Simulation summary

Crystal; System; Method; Remark; Stable charge state at the a-InGaZnO4 VBM [e]; q(E_F = E_CBM), a-InGaZnO4 [e]
O vacancy with added SH near the interface of amorphous Al2O3 on amorphous InGaZnO4; z = 0.6 Å into amorphous Al2O3, with z = 0 at interface 1; HISS; "one site in one model; shallow levels aren't counted; the passivant doesn't stay bonded at the defect; includes a wider rearrangement of the stack"; 4; 1
near-interface oxygen vacancy in a-SiO2/a-InGaZnO4, structural model 2; at a depth of 4.2 Å in amorphous InGaZnO4 from interface 1, 3-fold coordinated by Ga; HISS; "one site in one model; shallow levels aren't counted; includes a wider rearrangement of the stack; a lower structure may be missing"; 2; 0.00